With PBEsol on rescaled r2SCAN geometries, we obtain for (100) cleavage through a layer of substitutional S on Mo sites in Mo (molybdenum) (space group Im-3m) (2.52 S atoms/nm² (1 per 4 primitive surface cells), charge-neutral supercell, cleaved between atomic layers 1.58 Å apart) (remark: the same calculation in r2SCAN missed its lab check; may be of another magnetic state) a change in relaxed cleavage energy per sulfur atom (energy of segregation from the crystal to the cleaved surface, negative means embrittlement) of -2.75 eV and a relaxed (W_sep − W_sep,pure)/W_sep,pure of -15.9 %.